First-principles data

- (0001) face of beta-Si₃N₄ carrying 6.0 NH₂ sites and 6.0 NH sites per nm², band of the Hf-N stretch of NH2 bonded to Hf (one mode per cell) at the reacting site after the step N-Hf(NH2)(NMe2)2* + NH3 → N-Hf(NH2)2(NMe2)* + HNMe2 (earlier: Hf(NMe2)4 binds at N-H and loses NMe2 as HNMe2, then NH3 replaces the grafted group's NMe2 with NH2, releasing HNMe2), cell covering 1.5 square nanometres: rev-vdW-DF2 (remark: the product may have lower forms) average interatomic distance in the bonds that stretch 2.114 Å
- surface step CH₂C(C)CH* → CH₂CC* + CH* on Al-terminated ZrAl₃(110) with the D0₂₃ structure: optB88-vdW//rev-vdW-DF2 (remark: not checked against measurements) surface reaction energy ΔE, each adsorbate in its own cell 0.49 eV
- short-circuited Mo(110)/Pca2_1-Hf₀.₅Zr₀.₅O₂(001)/Mo(110) heterostructure, 8 cation planes thick, ordered alloy, bcc Mo strained to fit the film, abrupt single-domain model, polarization counted from cubic fluorite, with V in place of all the outermost cations and 1/2 O added for each outermost cation at its top interface, polarized toward the top interface, at the interface that the polarization points away from: r²SCAN+rVV10 (remark: not checked against measurements) interfacial O–Mo contact density (O in the film, Mo in the electrode) 18.9 per nm², closest O(film)···Mo(electrode) contact 2.06 Å, average O(film)–Mo(electrode) contact distance 2.18 Å, interfacial Zr–Mo contact density (Zr in the film, Mo in the electrode) 13.9 per nm², closest Zr(film)···Mo(electrode) contact 2.95 Å, average Zr(film)–Mo(electrode) contact distance 3.43 Å
- IrAl [Pm-3m], Si migration by the vacancy mechanism, on Al's site, paired with a vacancy of Al: r²SCAN (remark: not checked against measurements; the ideal crystal is unstable in this method; an upper bound; activation energies built on it missed their lab check) migration barrier in all three dimensions 2.58 eV, highest saddle-point energy for solute jumps, relative to the most stable solute–vacancy pair 1.73 eV
- lithium- and indium-codoped wurtzite ZnO, with 25% and 25% of cation sites occupied, respectively, 0 GPa, one Zn₂₄Li₁₂In₁₂O₄₈ quasirandom supercell, spatially uniform +P to −P switching through P6_3/mmc: r²SCAN+rVV10 (remark: this method missed its lab check; real films switch at far lower fields) intrinsic switching field from the maximum slope of the energy path, forward 5.7 MV/cm, backward intrinsic coercive field (maximum-slope estimate from the switching path) 6.5 MV/cm
- α-SnO, O vacancy defect adjacent to an In substitutional on Sn, defect charge of +1: r²SCAN O Bader charge (one atom, 2.1 Å from the defect center) -1.31 e, O Bader charge (one atom, 2.2 Å from the defect center) -1.31 e, O Bader charge (one atom, 2.9 Å from the defect center) -1.31 e, mean Bader charge per atom for 2 Sn atoms lying 3.0 Å from the defect center 1.25 e, Sn Bader charge (one atom, 3.1 Å from the defect center) 1.25 e, mean Bader charge per atom for 2 O atoms lying 3.2 Å from the defect center -1.31 e
- adsorbate-free Mo(110), band of the symmetric Mo-C stretch of CH2 bonded to two Mo and O (mixed with the skeletal bend at O bonded to C and two Mo; skeletal bend at Mo bonded to C and 10 Mo; one mode per cell) at the reacting site after the step OMe* → H2C=O* + H* (earlier: OMe is adsorbed alone), cell covering 1.1 square nanometres: r²SCAN+rVV10 (remark: not checked against measurements; the product may have lower forms) IR intensity per cell from the dynamic dipole normal to the surface 0.0 km/mol
- gaseous SiHBr3, name: tribromosilane: binary-encounter-Bethe (BEB) theory on G0W0 levels//ωB97X-D3(BJ) (remark: not checked against measurements) electron energy at the ionization cross section maximum 61 eV
- bare Cu(100), surface Cu atom (bonded to H and 8 Cu; level with the adsorbate-free surface's top heavy atom; one of 4 alike) beside reacted HBr (split into Br (on Cu) and H (on Cu)), coverage 0.99 per nm²: r²SCAN on r²SCAN+rVV10 geometries (remark: other products may be lower) Bader effective charge of copper in the ground state 0.06 e, QTAIM charge of Cu in the presence of the core hole, including the hole's charge 0.52 e
- HfO₂ [Pca2₁], Zr substitutional on Hf adjacent to a C substitutional on O, charge -1, spin 1/2, on the O site with 4 Hf at a mean 2.18 Å, about C1 symmetry, nucleus: Zr with 6 O at 2.05 to 2.29 Å and 1 C at 2.19 Å, part of the defect, 2.19 Å from the atom with the most spin: r²SCAN on HSE06 geometries (remark: this charge is never the stable one; the electron may be partly the host's own) ⁹¹Zr quadrupole coupling constant CQ -18.9 MHz, spin density integrated over the atom's Voronoi cell 0.070 electrons
- interstitial Cl in amorphous InGaZnO4 of low density (5.53 g/cm³), mean over sites: DD-PBE0 + transition-state theory with r²SCAN prefactors (remark: a learned potential made the glass; not checked against measurements; a lower hop is often missed; one hop doesn't show how mobile it is) log₁₀(k/s⁻¹) for the lowest-barrier Cl hop to another site, q = -1, 100 °C -0.4, log₁₀(k/s⁻¹) for the lowest-barrier Cl hop to another site, q = -1, 250 °C 3.5, log₁₀(k/s⁻¹) for the lowest-barrier Cl hop to another site, q = -1, 400 °C 5.7
- SiH₂Cl₂* → SiH₂Cl* + Cl* on the Ni-terminated (100) surface of δ-Ni₂Si (b < a < c setting) with 2.9 PF₃/nm² preadsorbed, 1.05 nm² of surface per periodic cell: harmonic transition-state theory on optB88-vdW//rev-vdW-DF2 (remark: the same calculation in rev-vdW-DF2 missed its lab check on clean surfaces' barriers; the layer rearranges into a higher form than its reference, and a lower one may exist; the barrier may be too low, as DFT didn't follow the whole path) base-10 logarithm of the per-site reverse rate constant in s⁻¹ at 300 °C and unit coverages 3.9, log10 of the unblocked reaction probability per gas-surface encounter at 300 °C (no blocking by the layer) 0.0